DFT-LDA run on triclinic InBrCl2 [No. 1] (remark: doubtful: it includes the strain energy of another functional's geometry) finished: ΔE_mix vs. C2/m InCl3 and C2/m InBr3 = 1.810 meV atom⁻¹